DFT results

formula  space group  theory  mean Bader effective charge Q$_{B}$ of K [e]  mean Bader effective charge Q$_{B}$ of Sc [e]  mean Bader effective charge Q$_{B}$ of Np [e]  mean Bader effective charge Q$_{B}$ of Cl [e]
KScNpCl$_{6}$  C2/c  r2SCAN+U  0.88  1.72  1.98  -0.76